Calculated properties

otherwise uncovered germanium (001) surface with 2×1 periodicity, reaction SiH2CH3* → SiH(CH3)* + H* (decomposition of an adsorbed fragment; the group's H moves to a surface Ge atom that is two bonds from its site, and its Si atom bonds to a surface Ge atom that is two bonds from its site) at the two atoms of one dimer (Ge-SiH2CH3 and Ge-H), cell cross-section 2.56 nm² parallel to the surface / r2SCAN+rVV10 / r(H-Ge), bond formed, in the product geometry: 1.55 Å / r(Si-Ge), bond formed, in the product geometry: 2.47 Å